bare Ru(0001), Hf(NO3)4 adsorbed on a full inhibitor layer of butanethiol (bound by BuSH → C4H9S* + ½ H2; 5.7 per nm²), less one molecule per cell,, 1.57 nm² cell, gas at 10 Pa by transition-state theory on rev-vdW-DF2//r2SCAN+rVV10 (remark: not checked against measurements; the adsorbed precursor is ionized, so this holds only at about one per cell; with estimated vibrations) -> lg θeq for molecular adsorption at 250 °C, with no reactions considered -5.2
bare Mo(110), tetrakis(dimethylamido)hafnium adsorbed on a full inhibitor layer of butanal (bound by butanal → C4H7O* + ½ H2; 5.9 per nm²), 1.54 nm² cell, gas at 10 Pa by transition-state theory on rev-vdW-DF2//r2SCAN+rVV10 (remark: not checked against measurements; with estimated vibrations) -> lg θeq for molecular adsorption at 250 °C, with no reactions considered -11.1